Simulation summary

When SnGeSi2O8 [#6] is calculated with SevenNet-l3i5+D3(BJ) (machine-learned potential), the ΔHf is -2.14 eV atom⁻¹.
We ran PBEsol on YAl3N4 [Pmmm] and found that its ΔHf is -1.24 eV atom⁻¹.
When AlSc3Y2La2O12 [#81] is calculated with PBE (remark: doubtful: it includes the strain energy of another functional's geometry), the ΔHf is -3.35 eV atom⁻¹.
We ran LDA on AlNiY [#189] and found that its ΔHf is -0.64 eV atom⁻¹.
We ran PET-OMat-S (machine-learned potential) on InAl2PAs2 [Imm2] and found that its ΔHf is -0.41 eV atom⁻¹.
We ran LAK on Al2Cs2As2O7 [#44] (remark: doubtful: it includes the strain energy of another functional's geometry) and found that its ΔHf is -2.40 eV atom⁻¹.
We ran SCAN on NiTiSi2 [#123] (remark: doubtful: it includes the strain energy of another functional's geometry) and found that its ΔHf is -0.46 eV atom⁻¹.
We ran r2SCAN+rVV10 on ZnSb2O4 [P42/mbc] and found that its ΔHf is -1.52 eV atom⁻¹.